{"formula": "wurtzite Al0.75Sc0.25N with O on 6.25% of the anion sites and compensating vacancies on 2.08% of the cation sites", "case": "(0001) film at -3% biaxial strain, one quasi-random Al35Sc12N45O3 cell, single domain", "xc": "r²SCAN+rVV10", "remark": "not checked against measurements", "piezoelectric constant e33 [C/m²]": 1.33, "piezoelectric constant e31 [C/m²]": -0.79, "piezoelectric constant e15 [C/m²]": -0.49, "piezoelectric constant e31,f of a clamped film [C/m²]": -1.31}
{"formula": "InMe3 adsorbed on fluorinated monoclinic HfO2(-111), with 18.3 F per nm²", "case": "coverage 0.76 per nm², reacted: split into InC2H6 (on F) and CH3 (on Hf), 1 In-C bond opened", "xc": "ωB97M-V//r²SCAN+rVV10", "remark": "not checked against measurements; the surface is metastable, as it has a lower form; other products may be lower", "reactive adsorption energy from the gas (negative if exothermic) [eV]": -1.34}
{"formula": "the gas-phase silylation MoBr4 + Si2H6 → Mo(SiH3)Br3 + SiH3Br", "xc": "PBE0-D3(BJ)//ωB97X-D3(BJ)", "remark": "not checked against measurements", "reaction enthalpy at 298 K [kJ/mol]": 10.1}
{"formula": "ceria (CeO2)", "case": "molybdenum replacing cerium", "xc": "DD-RSH-CAM", "distance from the Mo atom to its nearest neighbour, O (charge +2) [Å]": 1.77, "displacement of the Mo atom from the lattice site (charge +2) [Å]": 0.00, "distance from the Mo atom to its nearest neighbour, O (charge 0) [Å]": 1.98, "displacement of the Mo atom from the lattice site (charge 0) [Å]": 0.09}
{"formula": "amorphous InGaZnO4 (a-InGaZnO4)", "case": "Zn atom (bonded to 4 O; 2.99 Å from the defect) at an O vacancy holding one H (charge +1; as H on metal; the missing O was bonded to 2 In, 1 Ga and 1 Zn; nearest metals Ga at 1.7 Å, In at 2.4 Å, Zn at 2.6 Å, In at 2.8 Å and Zn at 3.2 Å)", "xc": "r2SCAN", "remark": "such values missed their lab check; a learned potential made the glass", "quadrupole coupling C_Q of ⁶⁷Zn [MHz]": 17.6, "field-gradient asymmetry η": 0.63}
{"formula": "OH-terminated bixbyite In2O3(111) with a bridging OH density of 3.4 nm⁻²", "case": "surface In atom (bonded to 5 O; 1.5 Å below the adsorbate-free surface's top heavy atom) beside the adsorbed product of the step OH* + aniline → NHPh* + H2O, 0.56 nm⁻² coverage", "xc": "HSE06 ΔSCF on r²SCAN+rVV10 geometries", "remark": "the product may have lower forms", "core-level In 3d5/2 binding-energy shift (relative to the substrate's own line) [eV]": 0.29}
{"formula": "tetragonal PbTiO3", "sg": "No. 99", "case": "indium replacing titanium", "xc": "HSE06", "remark": "this charge state isn't settled", "distance from the In atom to its nearest neighbour, O (charge +1) [Å]": 2.06, "displacement of the In atom from the lattice site (charge +1) [Å]": 0.10, "distance from the In atom to its nearest neighbour, O (charge -1) [Å]": 2.04, "displacement of the In atom from the lattice site (charge -1) [Å]": 0.08}
{"formula": "amorphous Al2O3 with 7.2 OH per nm²", "case": "O atom (bonded to H and C, and to Al of the surface) of intact adsorbed EtOH, coverage 0.90 per nm²", "xc": "r²SCAN ΔSCF on r²SCAN+rVV10 geometries", "remark": "not checked against measurements; one small patch, and a learned potential made the glass; the surface is metastable, as it has a lower form", "core-level O 1s binding-energy shift (relative to O bonded to H and C in gaseous EtOH) [eV]": 0.95, "initial-state part of the O 1s shift (relative to O bonded to H and C in gaseous EtOH) [eV]": 2.24, "final-state (screening) part of the O 1s shift (relative to O bonded to H and C in gaseous EtOH) [eV]": -1.29}
{"formula": "a-In–Ga–Zn–O with cation ratio In:Ga:Zn = 3:1:1", "case": "O atom (bonded to 2 In and 2 Zn; 2.76 Å from the defect) at interstitial H (charge -1; as a hydroxyl; nearest metals In at 2.5 Å, Zn at 2.7 Å, In at 2.7 Å, In at 2.8 Å and Zn at 3.1 Å)", "xc": "r2SCAN", "remark": "such values missed their lab check; a learned potential made the glass; it may ionize in a larger cell; metals trap two of the electrons, and in HSE06 such forms are almost never as stable as charge +1", "quadrupole coupling C_Q of ¹⁷O [MHz]": 1.87, "field-gradient asymmetry η": 0.83}
{"formula": "vacuum-separated ZrO2 (101) slab containing 5 cation planes and constructed from the tetragonal structure (space group P42/nmc)", "case": "top and bottom surfaces each with 1 × (3 O removed, 2 N put in their place) per 45 Å² in-plane cell, indices in the 3.6 × 3.6 × 5.2 Å basis", "xc": "LDA on r²SCAN+rVV10 geometries", "remark": "not checked against measurements", "energy of the crystal that it was cut from relative to the bulk monoclinic (P21/c) phase [meV per cation]": 54.7}
{"formula": "the gas-phase dissociative ionization e⁻ + CoEt(CO)3 → CoEt(CO)2⁺ + CO + 2 e⁻", "xc": "B2GP-PLYP-D3(BJ)//ωB97X-D3(BJ)", "remark": "not checked against measurements; the double hybrid and the other functionals disagree; spin-contaminated", "thermochemical threshold energy at 0 K [eV]": 9.57}
{"formula": "vapor-phase ligand metathesis of TiF4 with BCl3 giving TiClF3 and BCl2F", "xc": "r²SCAN-D4//ωB97X-D3(BJ)", "remark": "not checked against measurements", "reaction enthalpy at 298 K [kJ/mol]": -34.1}
{"formula": "gas-phase reaction Cu(OtBu) → Cu(OH) + Me2C=CH2", "xc": "CCSD(T)//PBE0-D3(BJ)", "remark": "not checked against measurements; a large T1 diagnostic", "reaction enthalpy at 298 K [kJ/mol]": 69.0}
{"formula": "O solute at the bcc Mo Σ17(530)[001] STGB", "case": "solute coverage 1.15 atoms/nm²", "xc": "PBEsol", "remark": "the same calculation in r2SCAN missed its lab check", "segregation energy from its most stable site in bulk Mo (negative if bound) (most stable site) [eV]": -2.23}
{"formula": "a-In–Ga–Zn–O with cation ratio In:Ga:Zn = 2:3:1", "case": "O atom (bonded to 3 In and 1 Zn; 3.57 Å from the defect) at interstitial H (charge +1; as a hydroxyl; nearest metals Ga at 2.6 Å, In at 2.6 Å, Ga at 2.7 Å, In at 2.8 Å and In at 3.0 Å)", "xc": "LAK on r²SCAN geometries", "remark": "such values missed their lab check; a learned potential made the glass", "quadrupole coupling C_Q of ¹⁷O [MHz]": -2.11}
{"formula": "(101) surface of α-cristobalite SiO2 with a single-silanol density of 4.9 nm⁻²", "case": "C atom (in C11H24N3Zr; bonded to H, 2 C and Zr; one of 5 alike) of reacted ZrCp(NMe2)3 (turned into C11H24N3Zr (with H from the slab, on O)), 0.61 nm⁻² coverage", "xc": "HSE06 ΔSCF on r²SCAN+rVV10 geometries", "remark": "not checked against measurements; other products may be lower", "core-level C 1s binding-energy shift (relative to C bonded to H, 2 C and Zr in gaseous ZrCp(NMe2)3) [eV]": 0.56}